Simulation summary

r²SCAN + Landauer transport run on Cl substituting for Sc at the Σ5 (310)[001] symmetric tilt grain boundary in L12 Al3Sc, 0.95 solute atoms per nm² (remark: this method missed its lab check on pure metals' clean boundaries; may not be converged) finished: specific resistance added to the clean boundary's = 0.24 fΩ m², specific resistance = 2.03 fΩ m², mean electron reflection probability = 54.0 %, Landauer conductance per area = 0.2662 ×10¹⁵ S/m²